DFT results

CH₃CHCH₂ on Rh(211) | detailed balance with unit sticking on rev-vdW-DF2 (remark: this method missed its lab check on binding energies) | log10 k_des (s⁻¹) at 200 °C: -0.3 | log10 k_des (s⁻¹) at 300 °C: 2.7 | log10 k_des (s⁻¹) at 400 °C: 4.8
MoO₂I₂/MoSi₂(101̄1) (hexagonal phase, Si termination) | detailed balance with unit sticking on r2SCAN+rVV10//rev-vdW-DF2 (remark: the same calculation in rev-vdW-DF2 missed its lab check on binding energies) | log10 k_des (s⁻¹) at 200 °C: -23.8 | log10 k_des (s⁻¹) at 300 °C: -16.5 | log10 k_des (s⁻¹) at 400 °C: -11.3